Crystal & Case & Theory & Remark & Result \\
\hline
hydrogen interstitial (H_i) in a-In-Ga-Zn-O with In:Ga:Zn = 2:1:2 & mean over samples & HSE06 (relaxed in HSE06) & a learned potential made the glass; not checked against measurements; the RPA puts such levels lower in energy; some of its traps are shallow in r2SCAN, and may ionise in a larger cell & defect level +1/-1 below E_C (positive = below the CBM), with each charge state at its minimum-energy site -0.71 eV \\
oxygen vacancy in amorphous In–Ga–O (In:Ga = 2:1) & number of atoms: 180, sample index: 3 & DD-PBE0 & a learned potential made the glass; not checked against measurements & defect level +2/0 below E_C (positive = below the CBM), with each charge state at its minimum-energy site -0.04 eV \\